Simulation summary

hybrid DFT (HSE06) run on AgCuIn2Te2Se2 (#5), temperature: 300 finished: lattice thermal conductivity along the c axis at 300 K (BTE, HSE06) = 2.56 W/(m K)
DFT (r2SCAN) run on Hf5B6 (#65) finished: mean atomic volume = 12.1 Å3/atom
hybrid DFT (HSE06) run on Mg(OH)F (Pnma) finished: computed E_gap = 6.89 eV
Boltzmann equation in r2SCAN run on Ga2AlN3 (#44) finished: off-diagonal fraction κOD/κL at 300 K (BTE, r2SCAN) = 0.07 %, ratio of maximum to minimum directional lattice thermal conductivity at 300 K from the Boltzmann transport equation with the r2SCAN functional = 1.31, lattice thermal conductivity along the least conductive direction at 300 K (BTE, r2SCAN) = 114.22 W/(m K), mean fractional phonon linewidth at T = 300 K from r²SCAN Boltzmann transport calculations = 0.33 %, isotropic average of the lattice thermal conductivity tensor at 300 K (Boltzmann transport, r2SCAN meta-GGA) = 126.99 W/(m K), isotropically averaged lattice contribution to the thermal conductivity for a crystallite size of 20 nm at 300 K (DFT, r2SCAN) = 13.55 W/(m K)
r2SCAN+rVV10 run on Sc5GeTe4 (#166) finished: ρ_calc = 5.51 g/cm3, E_compound − E_competing phases = 54 meV per atom, cohesive energy Ec = 4.77 eV atom⁻¹, total density of states (TDOS) at EF = 0.57 per eV per atom
Meep, on r2SCAN run on Ti6TaRh5 (#71) finished: polarization extinction ratio (PER) of the wire grid at 248 nm = 29.7 dB, wire-grid polarizer transmittance at 248 nm = 55 %
Boltzmann equation in r2SCAN, with Mg's mass set to 65.4 run on ordered Mg0.75Zn0.25S (#215), temperature: 300, grain: 20, mass of: Mg, mass: 65.4 finished: r2SCAN Boltzmann-transport lattice thermal conductivity κ_lat at 300 K, averaged over x, y and z, with the mass of one element artificially changed = 24.53 W/(m K), lattice thermal conductivity along the most conductive direction at 300 K (BTE, r2SCAN, atomic mass of one element changed) = 24.53 W/(m K), lowest directional κL at 300 K (r2SCAN, phonon BTE, mass of one element altered) = 24.53 W/(m K), κL,max/κL,min at 300 K (r²SCAN, BTE, mass of one element modified) = 1.00, isotopically pure average lattice thermal conductivity at 300 K (r2SCAN, BTE, one element's mass changed) = 26.48 W/(m K), average phonon linewidth-to-frequency ratio at 300 K from the r2SCAN Boltzmann transport equation with the mass of one element modified = 1.46 %
Boltzmann equation in r2SCAN run on LiGe3SbTe5 (Cm), temperature: 300 finished: isotropic average of the lattice thermal conductivity tensor at 300 K (Boltzmann transport, r2SCAN meta-GGA) = 0.74 W/(m K), r2SCAN phonon thermal conductivity κph in the direction of poorest heat conduction at 300 K = 0.424 W/(m K), ratio of maximum to minimum directional lattice thermal conductivity at 300 K from the Boltzmann transport equation with the r2SCAN functional = 2.38, mean fractional phonon linewidth at T = 300 K from r²SCAN Boltzmann transport calculations = 7.24 %, off-diagonal fraction κOD/κL at 300 K (BTE, r2SCAN) = 29.71 %